Computed values

crystal & space group & system & method & remark & result \\
\hline
monoclinic SnPO4 & C2, No. 5 & - & HSE & - & theoretical band gap 4.90 eV \\
hexagonal Ti3AlSnB3 & P-6m2, No. 187 & - & r²SCAN & - & bulk modulus 148 GPa \\
monoclinic Co2Cr3O12 & P2_1/c, No. 14 & - & r²SCAN & - & density 3.61 g/cm³; energy above competing phases 5 meV/atom; cohesive energy 4.75 eV/atom \\
orthorhombic LaRh2P & Cmcm, No. 63 & He interstitial & r²SCAN & - & binding energy of one added He atom -1.91 eV; volume that one added He atom takes up 5.0 Å³; change of the cell's net moment with one He atom added 0.00 μB \\
hexagonal Re7CN2 & P-6m2, No. 187 & - & r²SCAN & - & shear modulus 236 GPa; Young's modulus 597 GPa \\
MgHgS2 & P-4m2 & - & DD-r2SCANH with spin-orbit coupling & - & theoretical band gap 1.70 eV \\
triclinic Rh4GaGeAs2 & P1, No. 1 & - & r2SCAN+rVV10 & - & density 9.67 g/cm³; energy above competing phases 174 meV/atom; cohesive energy 5.02 eV/atom; states at Fermi level 0.39 per eV per atom \\
cubic BaAl3O(BO3)3 & P2_13, No. 198 & - & HSE & - & theoretical band gap 6.25 eV \\
tetragonal UHf3C4 & P4/nmm, No. 129 & (001)-oriented surface & RPBE & - & adsorption energy of whole N2 in RPBE -0.17 eV \\
ZnGeO3 & C2/c & (001) surface & the study of adsorption in HSE06+D4 (starting from r2SCAN's structures) & at this coverage & adsorption energy of H by HSE06+D4 1.29 eV \\
cubic FePtP6 & Pn-3, No. 201 & He interstitial & r²SCAN & - & change of the cell's net moment with one He atom added 0.00 μB \\
hexagonal Cu2SiO3 & P6_3/m, No. 176 & - & r²SCAN & - & density 4.33 g/cm³; energy above competing phases 163 meV/atom; cohesive energy 5.10 eV/atom \\
trigonal LiPbGaF6 & P-31c, No. 163 & - & r²SCAN & - & density 5.43 g/cm³; energy above competing phases -1 meV/atom; cohesive energy 4.27 eV/atom \\
AgIn5Hf2(BO3)8 & R-3 & - & r²SCAN & - & density 5.81 g/cm³; energy above competing phases 21 meV/atom; cohesive energy 6.10 eV/atom \\
triclinic Mn2AuInTe2O12 & P-1, No. 2 & - & r2SCAN+U & - & bulk modulus 76 GPa \\
kesterite Ag2ZnSiSe4 & - & - & r2SCAN+rVV10 & - & density 5.47 g/cm³; energy above competing phases 11 meV/atom; cohesive energy 3.40 eV/atom \\